Computed values

Crystal  Symmetry  Case  Theory  Remark  Result
(103)-oriented SmNi2Si2 surface  I4/mmm, #139  no spin  DFT (r2SCAN)  -  work function 4.02 eV
K2CuSiO4  Pca21, #29  -  DFT (r2SCAN)  -  formation energy -2.03 eV atom⁻¹
Sc2ZrMoN4  P-1  -  DFT (r2SCAN)  -  total magnetic moment per atom 0.00 μB per atom
Cs2GeSe3  C2/m  (010) surface  DFT (r2SCAN)  -  surface energy per unit area 0.15 J m⁻²
InSiSe3  P-31m, #162  -  r2SCAN+rVV10  -  volume 25.0 Å3/atom
La9YAl2N5  P4/mmm, #123  -  DFT (r2SCAN)  -  calculated density 6.06 g/cm^3; E_coh 5.23 eV atom⁻¹; N(EF) 0.474 per eV per atom
TlNi2GeO3(AsO4)  P31c, #159  (10-11)-oriented surface  r2SCAN+U+rVV10  -  surface energy per unit area 1.03 J m⁻²
Sc2Th5S8  Immm, #71  -  DFT (r2SCAN)  -  shear modulus G 46 GPa; tensile modulus 120 GPa
Ba3(O2)4  I4/mmm, #139  -  DFT (r2SCAN)  -  volume 18.1 Å3/atom
SrPbSe2  Fd-3m, #227  -  HSEsol  -  theoretical bandgap energy 2.48 eV
Dy2Co2Sn  Immm, #71  -  DFT (r2SCAN)  -  formation energy -0.38 eV atom⁻¹
Y2MgZrO6  P21/c  (11-2) surface, against: GaAs  band alignment (HSE06, as a correction to r2SCAN)  about 0.5 eV more on a face of like energy  barrier height for electron injection from GaAs (HSE06) 2.39 eV